DFT results

At the PBEsol level, monoclinic Al2Si2S5O (Cm, no. 8) shows a transverse speed of sound in a polycrystal of 4.180 km/s and an elastic Debye temperature of 533.7 K.
At the rMS-RPBEl level, trigonal PdAg2Mg6 (P-3m1, no. 164) shows a formation energy of -0.28 eV per atom.
According to r²SCAN, monoclinic Ga3InN3As (Cm, no. 8) (+1% biaxial strain in the (010) plane) has a volume of 14.9 Å³ per atom.
According to DD-r2SCANH, α-HgS (-0.75% uniaxial strain along [0001]) has a calculated smallest direct gap of 2.390 eV. As measured, unstrained HgS (hexagonal, P3121) has a band gap of 2.0 eV (300 K).
At the WC level, MgAg2SnTe4 (I-4) (+2.4% uniaxial strain along [100]) (remark: doubtful: the gap is so narrow that the bands may be crossed or inverted) shows a calculated band gap of 0.12 eV.
At the HSE06 level, trigonal Zn3Cd3SeTe5 (P3m1, no. 156) (at 0.5 GPa) shows a calculated smallest direct gap of 1.192 eV.
At the r²SCAN level, orthorhombic Ge2SiN4 (Imma, no. 74) (-0.75% biaxial strain in the (001) plane) shows a lattice constant a of 5.636 Å, a lattice constant b of 5.664 Å, a lattice constant c of 8.104 Å, a density of 5.889 g/cm³, a mean distance to the nearest neighbour of 1.887 Å and a shortest distance from Si to its first shell of neighbours of 1.895 Å.
According to r²SCAN, tetragonal ScLa4 (I4/m, no. 87) has a volume of 34.2 Å³ per atom.
At the r²SCAN level, rhombohedral CuScTe2 (R3m, no. 160) (remark: doubtful: the gap is so narrow that the bands may be inverted) shows a hole mass (harmonic mean over directions) of 0.257 m_e.
According to PBEsol, triclinic HfSr4Ge3O12 (P-1, no. 2) has a shear modulus (Hill average) of 80.95 GPa, a Young's modulus (Hill average) of 210.2 GPa, a Poisson's ratio (Hill average) of 0.298, a longitudinal speed of sound in a polycrystal of 6.489 km/s and a transverse speed of sound in a polycrystal of 3.478 km/s.
At the r²SCAN level, triclinic AlTlZnSeTe3 (P1, no. 1) shows a formation energy of -0.48 eV per atom.
At the r²SCAN level, tetragonal AuPdTi (I4mm, no. 107) (-1% biaxial strain in the (110) plane) shows a strain normal to the (110) plane of 0.661 %.
According to PBEsol, hexagonal Rh (P6_3/mmc, no. 194) (+1% biaxial strain in the (0001) plane) has a phonon-limited resistivity at 300 K of 7.9 μΩ cm. As measured, unstrained Rh (Fm-3m) has a resistivity of 4.5 μΩ cm (273 to 373 K).
At the r²SCAN level, tetragonal SnCdCuAgTe4 (I-4, no. 82) (on the lattice of AgCuZnSnTe4) shows a lowest optical phonon at the zone centre (negative if imaginary) of 26.45 cm⁻¹.
According to PET-OMat-S (machine-learned potential), tetragonal GaInZr2 (P4/mmm, no. 123) has a formation energy of -0.44 eV per atom.
According to LDA, rhombohedral MoTa2N3 (R32, no. 155) has a formation energy of -1.54 eV per atom.
At the SevenNet-0 (machine-learned potential) level, rhombohedral Pd3Ca2Si (R-3m, no. 166) shows a shear modulus (Hill average) of 28.18 GPa, a Young's modulus (Hill average) of 76.90 GPa, an elastic constant C11 of 131.6 GPa, an elastic constant C12 of 69.30 GPa, an elastic constant C13 of 73.49 GPa and an elastic constant C33 of 159.0 GPa.
At the PBEsol level, trigonal AlBNP (P3m1, no. 156) (-0.75% biaxial strain in the (0001) plane) shows a calculated band gap of 1.00 eV.
According to LDA, tetragonal IrMo2Si3 (P4/mmm, no. 123) has a volume of 13.3 Å³ per atom.
According to HSE06, rhombohedral NbScP2 (R3m, no. 160) has a formation energy of -1.38 eV per atom.
At the PBEsol+DMFT level, hexagonal Al2Ni4ZrSc (P-6m2, no. 187) shows a largest lasting moment of a d shell in the paramagnet of 0.052 μB, a largest instantaneous moment of a d shell of 1.001 μB and a mass enhancement of the quasiparticles of 1.108.
According to r²SCAN, Sr2Ca2Mg2AsP3 (Cm) (+2.25% shear strain between [001] and [010]) has an energy relative to the unstrained cell of 1.606 meV/atom and a shear stress of 0.905 GPa.
According to PBEsol, Al4P3Sb (Amm2) (+2% uniaxial strain along [100]) has a volume of 22.6 Å³ per atom.
According to HSE06+BSE, delafossite CuAlO2 (R-3m) (-1% uniaxial strain along [0001]) has a binding energy of the lowest direct exciton of 0.547 eV, an energy of the lowest bright exciton of 3.613 eV and a refractive index at 589 nm with excitons of 2.460.